{"formula": "Ru", "sg": "P63/mmc", "case": "in uniaxial strain normal to (11-20), lateral lattice held", "xc": "PBEsol", "remark": "not checked against measurements; in r2SCAN an instability sets in before the peak", "ideal strength in uniaxial strain (first peak of the true stress) [GPa]": 46.8, "engineering tensile strain at the peak stress [%]": 18}
{"formula": "polar orthorhombic (Pca21) Hf0.5Zr0.5O2 with Ge on 6.25% of the cation sites", "case": "(001) film at -3% biaxial strain, one quasi-random Hf15Zr15Ge2O64 cell, uniform polarization reversal through the tetragonal structure", "xc": "LDA", "remark": "not checked against measurements", "switching barrier [meV per formula unit]": 63.8, "energy of the reversed state relative to the start, with the dopants left in place [meV per formula unit]": 9.5, "spontaneous polarization (half the charge switched along c) [μC/cm²]": 59.8}
{"formula": "aqueous cleavage of the Si-Si bond of Si(SiH3)(NH2)(OH)-SiH3 (a cluster model of silicon with nitrogen) by OH⁻", "case": "1 M etchant, 3 more waters treated explicitly, associative channel", "xc": "ωB97M-V/C-PCM//B3LYP-D4", "remark": "this method missed its lab check", "Gibbs energy barrier at 25 °C (largest rise from the reactants or any minimum reached first) [kJ/mol]": 44.4, "log10 of the Eyring rate per bond in s⁻¹ (25 °C, 1 mol/L of etchant)": 5.0}
{"formula": "gaseous W(CO)5(CNMe)", "case": "name: pentacarbonyl(methyl isocyanide)tungsten", "xc": "binary-encounter-Bethe (BEB) theory on Hartree-Fock orbitals with an ωB97M-V threshold", "remark": "not checked against measurements; its ionization threshold is unsure; Hartree-Fock's electronic state may differ from DFT's", "peak total electron-impact ionization cross section [Å²]": 24.6, "electron energy at the peak of the ionization cross section [eV]": 85}
{"formula": "gaseous Ti(C7H10FSi)Cl3 (C7H10FSi has SMILES C[Si](C)(F)[c-]1cccc1)", "case": "from the crystal with space group P-1, 4 formula units per primitive cell", "xc": "rev-vdW-DF2", "dipole moment [D]": 2.38, "mean Ti-Cl bond length [Å]": 2.228, "mean Ti-C bond length [Å]": 2.368}
{"formula": "an antiparallel bilayer of SnSe2 on ZrSe2 in AbC AcB stacking", "case": "sites lettered from the bottom, anions in capitals, strained to a common lattice", "xc": "LDA", "remark": "not checked against measurements", "valence band maximum relative to the vacuum above [eV]": -5.672, "conduction band minimum relative to the vacuum above [eV]": -5.390}
{"formula": "binding of C3H2O4²⁻ to [Co(C3H2O4)(H2O)4] in water to give [Co(C3H2O4)2(H2O)2]²⁻ and 2 H2O", "case": "ligand, in any protonation state: malonate", "xc": "PBE0-D3(BJ)/SMD//B3LYP-D4 with no outer waters", "remark": "the same calculation in ωB97M-V/SMD missed its lab check; the method's mean absolute error on like measurements is 8.8 log units", "log10 of the binding constant at 25 °C": 10.0}
{"formula": "H_i in a-In-Ga-Zn-O (In:Ga:Zn = 4:1:1)", "case": "sample #1, 174 atoms", "xc": "HSE06 (relaxed in HSE06)", "remark": "a learned potential made the glass; the activation energy is too high, to judge by measurements", "long-range migration barrier from the deepest site (charge +1) [eV]": 1.60}
{"formula": "amorphous GaZnO_x (Ga/Zn = 1/1)", "case": "O atom (bonded to 1 Ga and 2 Zn; 3.72 Å from the defect) at interstitial H (charge -1; as a hydroxyl; nearest metals Ga at 2.4 Å, Zn at 2.4 Å, Zn at 2.7 Å, Zn at 3.1 Å and Zn at 3.2 Å)", "xc": "r2SCAN", "remark": "such values missed their lab check; a learned potential made the glass; metals trap two of the electrons, and in HSE06 such forms are almost never as stable as charge +1; includes a lasting rearrangement of the glass", "quadrupole coupling C_Q of ¹⁷O [MHz]": 4.93, "field-gradient asymmetry η": 0.29}
{"formula": "aqueous [Sb(C3H2O4)(OH)2(H2O)]⁻", "case": "seesaw, singlet, ligand bound by 1 carboxyl O; ligand, in any protonation state: malonate", "xc": "B3LYP-D4/C-PCM with no outer waters", "bond length from Sb to the ligand's carboxyl O [Å]": 2.120, "shortest bond length from Sb to hydroxide [Å]": 2.003, "longest bond length from Sb to hydroxide [Å]": 2.037, "bond length from Sb to water [Å]": 2.670}
{"formula": "dimolybdenum nitride (Mo2N)", "sg": "I41/amd", "case": "suspended 0.59 nm diameter [001]-oriented nanowire, longitudinal transport at 300 K, one 18-atom Mo12N6 unit per period", "xc": "RPBE on rescaled r²SCAN geometries", "remark": "not checked against measurements; gapped, so only thermal carriers conduct and the value is very unsure", "ballistic conductance [G₀]": 0.138, "ballistic conductance per cross-sectional area [×10¹⁵ S/m²]": 0.0387, "ratio to the bulk's ballistic conductance per area": 0.0448, "ratio to the bulk's conductivity (at the same constant relaxation time)": 0.0210}
{"formula": "the gas-phase reaction Al(CH3CH(CH2)CH3)2F → Al(CH3CH(CH2)CH3)2 + F", "xc": "a collision-limit estimate on ωB97M(2)//PBE0-D3(BJ) with Lindemann falloff", "remark": "not checked against measurements", "log10 of an upper bound on the rate constant in s⁻¹ (300 °C, in 100 Pa of N2)": -43.3}